Calculated properties

Within rev-vdW-DF2, Ir(211) with adsorbed CF4 (remark: this method missed its lab check on binding energies) is found to have a G_ads (harmonic), 10 Pa, 200 °C of 0.86 eV, a G_ads (harmonic), 10 Pa, 300 °C of 1.07 eV and a G_ads (harmonic), 10 Pa, 400 °C of 1.26 eV.
Within optB88-vdW//rev-vdW-DF2, CH3NHCH2CH2N(CH3)CH3 adsorbed on Ni/Si-terminated NiSi(111) (remark: the same calculation in rev-vdW-DF2 missed its lab check on binding energies) is found to have a G_ads (harmonic), 10 Pa, 200 °C of -0.27 eV, a G_ads (harmonic), 10 Pa, 300 °C of 0.05 eV and a G_ads (harmonic), 10 Pa, 400 °C of 0.36 eV.
O3 adsorbed on Rh(211) was studied in r2SCAN+rVV10//rev-vdW-DF2 (remark: the same calculation in rev-vdW-DF2 missed its lab check on binding energies; some starts fell apart, so it may be short-lived; the slab's lower magnetic state isn't used), where its G_ads (harmonic), 10 Pa, 200 °C equals -2.23 eV, its G_ads (harmonic), 10 Pa, 300 °C equals -2.00 eV and its G_ads (harmonic), 10 Pa, 400 °C equals -1.77 eV.
CH3C(CH2)OH on Al-terminated RuAl(100) was studied in rev-vdW-DF2 (remark: this method missed its lab check on binding energies), where its G_ads (harmonic), 10 Pa, 200 °C equals -0.02 eV, its G_ads (harmonic), 10 Pa, 300 °C equals 0.26 eV and its G_ads (harmonic), 10 Pa, 400 °C equals 0.54 eV.
Within RPBE//rev-vdW-DF2, Mo(321) with adsorbed HF (remark: the same calculation in rev-vdW-DF2 missed its lab check on binding energies) is found to have a G_ads (harmonic), 10 Pa, 200 °C of 0.71 eV, a G_ads (harmonic), 10 Pa, 300 °C of 0.92 eV and a G_ads (harmonic), 10 Pa, 400 °C of 1.12 eV.
Within rev-vdW-DF2, CH2NH/PtSi(011), Si-terminated, axes b < a < c (remark: this method missed its lab check on binding energies) is found to have a G_ads (harmonic), 10 Pa, 200 °C of -0.71 eV, a G_ads (harmonic), 10 Pa, 300 °C of -0.45 eV and a G_ads (harmonic), 10 Pa, 400 °C of -0.19 eV.
H2 adsorbed on the Si-terminated TiSi(210) surface (b < c < a) was studied in RPBE//rev-vdW-DF2 (remark: the same calculation in rev-vdW-DF2 missed its lab check on binding energies), where its G_ads (harmonic), 10 Pa, 200 °C equals 0.83 eV, its G_ads (harmonic), 10 Pa, 300 °C equals 1.03 eV and its G_ads (harmonic), 10 Pa, 400 °C equals 1.22 eV.
Within optB88-vdW//rev-vdW-DF2, SiO adsorbed on the Al/Sc-terminated Al3Sc(111) surface (remark: the same calculation in rev-vdW-DF2 missed its lab check on binding energies) is found to have a G_ads (harmonic), 10 Pa, 200 °C of -1.41 eV, a G_ads (harmonic), 10 Pa, 300 °C of -1.17 eV and a G_ads (harmonic), 10 Pa, 400 °C of -0.93 eV.
CH3CH(CH3)NCHCH3 adsorbed on the Al-terminated θ-CuAl2(001) surface was studied in RPBE//rev-vdW-DF2 (remark: the same calculation in rev-vdW-DF2 missed its lab check on binding energies), where its G_ads (harmonic), 10 Pa, 200 °C equals 0.61 eV, its G_ads (harmonic), 10 Pa, 300 °C equals 0.91 eV and its G_ads (harmonic), 10 Pa, 400 °C equals 1.20 eV.
atomic F adsorbed on Mo/Si-terminated tetragonal MoSi2(110) was studied in optB88-vdW//rev-vdW-DF2 (remark: the same calculation in rev-vdW-DF2 missed its lab check on binding energies), where its G_ads (harmonic), 10 Pa, 200 °C equals -3.94 eV, its G_ads (harmonic), 10 Pa, 300 °C equals -3.74 eV and its G_ads (harmonic), 10 Pa, 400 °C equals -3.53 eV.
Within optB88-vdW//rev-vdW-DF2, W(110) with adsorbed N2O (remark: the same calculation in rev-vdW-DF2 missed its lab check on binding energies; some starts fell apart, so it may be short-lived) is found to have a G_ads (harmonic), 10 Pa, 200 °C of 0.37 eV, a G_ads (harmonic), 10 Pa, 300 °C of 0.59 eV and a G_ads (harmonic), 10 Pa, 400 °C of 0.80 eV.
Within RPBE//rev-vdW-DF2, H2O adsorbed on the Al/Ir-terminated IrAl(110) surface (remark: the same calculation in rev-vdW-DF2 missed its lab check on binding energies) is found to have a G_ads (harmonic), 10 Pa, 200 °C of 0.85 eV, a G_ads (harmonic), 10 Pa, 300 °C of 1.07 eV and a G_ads (harmonic), 10 Pa, 400 °C of 1.28 eV.
Within optB88-vdW//rev-vdW-DF2, HN(CH3)2 on Si-terminated NiSi2(111) (remark: the same calculation in rev-vdW-DF2 missed its lab check on binding energies) is found to have a G_ads (harmonic), 10 Pa, 200 °C of 0.13 eV, a G_ads (harmonic), 10 Pa, 300 °C of 0.38 eV and a G_ads (harmonic), 10 Pa, 400 °C of 0.64 eV.
Within optB88-vdW//rev-vdW-DF2, SiClI3 adsorbed on Co/Si-terminated CoSi(100) (remark: the same calculation in rev-vdW-DF2 missed its lab check on binding energies; an adsorbate has partly split) is found to have a G_ads (harmonic), 10 Pa, 200 °C of -1.57 eV, a G_ads (harmonic), 10 Pa, 300 °C of -1.30 eV and a G_ads (harmonic), 10 Pa, 400 °C of -1.04 eV.
CO adsorbed on the Co/Si-terminated CoSi2(110) surface was studied in r2SCAN+rVV10//rev-vdW-DF2 (remark: the same calculation in rev-vdW-DF2 missed its lab check on binding energies), where its G_ads (harmonic), 10 Pa, 200 °C equals -0.69 eV, its G_ads (harmonic), 10 Pa, 300 °C equals -0.46 eV and its G_ads (harmonic), 10 Pa, 400 °C equals -0.23 eV.
Within RPBE//rev-vdW-DF2, Al(CH2CHCH2)(N(CH3)2)2 on a CoAl(110) surface with Al and Co atoms in its terminating layer (remark: the same calculation in rev-vdW-DF2 missed its lab check on binding energies; the program warned about an electronic state) is found to have a G_ads (harmonic), 10 Pa, 200 °C of 0.60 eV, a G_ads (harmonic), 10 Pa, 300 °C of 0.97 eV and a G_ads (harmonic), 10 Pa, 400 °C of 1.34 eV.
Within rev-vdW-DF2, Al(CH3CH(CH2)CH3)2(N(CH3)2) adsorbed on Al-terminated γ-TiAl(110) (remark: this method missed its lab check on binding energies) is found to have a G_ads (harmonic), 10 Pa, 200 °C of -0.29 eV, a G_ads (harmonic), 10 Pa, 300 °C of 0.02 eV and a G_ads (harmonic), 10 Pa, 400 °C of 0.34 eV.
SiHF3 adsorbed on Ni-terminated δ-Ni2Si(100) (axes b < a < c) was studied in r2SCAN+rVV10//rev-vdW-DF2 (remark: the same calculation in rev-vdW-DF2 missed its lab check on binding energies; some starts fell apart, so it may be short-lived), where its G_ads (harmonic), 10 Pa, 200 °C equals -0.16 eV, its G_ads (harmonic), 10 Pa, 300 °C equals 0.08 eV and its G_ads (harmonic), 10 Pa, 400 °C equals 0.33 eV.
Within RPBE//rev-vdW-DF2, CH3NCH2/IrSi(011), Si-terminated, axes b < a < c (remark: the same calculation in rev-vdW-DF2 missed its lab check on binding energies) is found to have a G_ads (harmonic), 10 Pa, 200 °C of 0.48 eV, a G_ads (harmonic), 10 Pa, 300 °C of 0.74 eV and a G_ads (harmonic), 10 Pa, 400 °C of 1.01 eV.
Within optB88-vdW//rev-vdW-DF2, SiBr3CH3 on Si-terminated NbSi2(10-12) (remark: the same calculation in rev-vdW-DF2 missed its lab check on binding energies) is found to have a G_ads (harmonic), 10 Pa, 200 °C of 0.74 eV, a G_ads (harmonic), 10 Pa, 300 °C of 0.99 eV and a G_ads (harmonic), 10 Pa, 400 °C of 1.25 eV.
Within rev-vdW-DF2, SiFI3 adsorbed on the Si/Ti-terminated Ti5Si3(0001) surface (remark: this method missed its lab check on binding energies; some starts fell apart, so it may be short-lived) is found to have a G_ads (harmonic), 10 Pa, 200 °C of -0.71 eV, a G_ads (harmonic), 10 Pa, 300 °C of -0.46 eV and a G_ads (harmonic), 10 Pa, 400 °C of -0.22 eV.
Ni(111) with adsorbed CH3CN was studied in optB88-vdW//rev-vdW-DF2 (remark: the same calculation in rev-vdW-DF2 missed its lab check on binding energies), where its G_ads (harmonic), 10 Pa, 200 °C equals -0.23 eV, its G_ads (harmonic), 10 Pa, 300 °C equals 0.03 eV and its G_ads (harmonic), 10 Pa, 400 °C equals 0.28 eV.
SiI4 on Si-terminated TaSi2(10-12) was studied in optB88-vdW//rev-vdW-DF2 (remark: the same calculation in rev-vdW-DF2 missed its lab check on binding energies; some starts fell apart, so it may be short-lived), where its G_ads (harmonic), 10 Pa, 200 °C equals 0.45 eV, its G_ads (harmonic), 10 Pa, 300 °C equals 0.71 eV and its G_ads (harmonic), 10 Pa, 400 °C equals 0.96 eV.
Within r2SCAN+rVV10//rev-vdW-DF2, Al(CH3CH(CH2)CH3)2(CH2CHCH2) adsorbed on Al/Ni-terminated NiAl(110) (remark: the same calculation in rev-vdW-DF2 missed its lab check on binding energies; some starts fell apart, so it may be short-lived) is found to have a G_ads (harmonic), 10 Pa, 200 °C of -0.37 eV, a G_ads (harmonic), 10 Pa, 300 °C of -0.06 eV and a G_ads (harmonic), 10 Pa, 400 °C of 0.24 eV.